Computed values

Task: estimate the DFT (PBE) result for Hf3TiN4 (space group R-3m) (+2.4% biaxial strain in the (10-10) plane).
Answer: a-axis length 3.151 Å, lattice parameter c 31.62 Å, D_calc 11.49 g cm⁻³, average distance from each atom to its closest neighbor 2.230 Å, shortest center-to-vertex distance in the Hf coordination polyhedron 2.230 Å and first-shell Hf bond distance (max.) 2.297 Å

Q: What does DFT (PBEsol) give for Sc3In2N5 (space group I4/mmm) (+1.5% biaxial strain in the (110) plane)?
A: The a-axis length is 3.221 Å, the lattice parameter c is 23.14 Å, the D_calc is 6.013 g cm⁻³, the average distance from each atom to its closest neighbor is 2.237 Å, the shortest center-to-vertex distance in the N coordination polyhedron is 2.209 Å and the first-shell N bond distance (max.) is 2.398 Å.

Q: What does PBE+D3(BJ) give for trigonal TaSnSe4 (space group P-3m1)?
A: The a-axis length is 3.648 Å, the lattice parameter c is 12.15 Å, the D_calc is 7.302 g cm⁻³, the average distance from each atom to its closest neighbor is 2.656 Å, the shortest center-to-vertex distance in the Se coordination polyhedron is 2.632 Å and the first-shell Se bond distance (max.) is 2.681 Å.

Q: What does DFT (PBEsol) give for tetragonal Ba2CaWS6 (space group I4/m) (-1% biaxial strain in the (001) plane)?
A: The a-axis length is 6.809 Å, the lattice parameter c is 10.32 Å, the D_calc is 4.796 g cm⁻³, the average distance from each atom to its closest neighbor is 2.546 Å, the shortest center-to-vertex distance in the S coordination polyhedron is 2.347 Å and the first-shell S bond distance (max.) is 2.416 Å.

Task: estimate the DFT (PBE) result for tetragonal Sr2HfNbO6 (space group P4/mmm) (+2.25% uniaxial strain along [001]).
Answer: a-axis length 5.775 Å, lattice parameter c 4.192 Å, D_calc 6.444 g cm⁻³, average distance from each atom to its closest neighbor 2.213 Å, shortest center-to-vertex distance in the Sr coordination polyhedron 2.888 Å and first-shell Sr bond distance (max.) 2.926 Å

Q: What does DFT (PBE) give for In2Ga3AlN6 (space group P3m1) (-1.6% biaxial strain in the (11-20) plane)?
A: The a-axis length is 3.289 Å, the lattice parameter c is 16.05 Å, the D_calc is 5.988 g cm⁻³, the average distance from each atom to its closest neighbor is 1.963 Å, the shortest center-to-vertex distance in the N coordination polyhedron is 1.881 Å and the first-shell N bond distance (max.) is 2.177 Å.

Task: estimate the DFT (PBEsol) result for a sheet of Mo2SeS3 (-0.8% uniaxial strain along a shortest lattice vector).
Answer: a-axis length 6.286 Å, lattice constant b 11.00 Å, average distance from each atom to its closest neighbor 2.407 Å, thickness t measured between outermost atomic centres 3.446 Å, shortest center-to-vertex distance in the Se coordination polyhedron 2.512 Å and first-shell Se bond distance (max.) 2.521 Å

Q: What does DFT (PBEsol) give for Nb3CN2 (space group C2/m) (-0.75% biaxial strain in the (001) plane)?
A: The a-axis length is 10.25 Å, the lattice constant b is 3.089 Å, the lattice parameter c is 8.819 Å, the D_calc is 8.342 g cm⁻³, the average distance from each atom to its closest neighbor is 2.178 Å and the shortest center-to-vertex distance in the C coordination polyhedron is 2.169 Å.